Computed values

When antimony replacing one titanium atom 1.0 Å below the silicon-terminated (021) face of C49-TiSi2 (a < c < b setting, Sb displaced off-site) is calculated with rev-vdW-DF2 (remark: the real surface would probably be partly covered by its own adatoms; metastable, as the impurity lies lower away from the site), the Sb height above the topmost atoms of the clean surface is 1.02 Å, the off-center displacement of Sb is 2.07 Å, the nearest-neighbor Sb–Si distance is 2.68 Å, the net charge on antimony (Bader partitioning) is 0.16 e and the largest host-lattice atomic displacement u_max is 0.23 Å.